AlSnSe<sub>2</sub> in I4/mcm, #140; MACE-MPA-0 (machine-learned potential); average volume per atom: 26.5 Å^3/atom
ZrScAg2Ga2 in C2/m; optPBE-vdW; average volume per atom: 18.8 Å^3/atom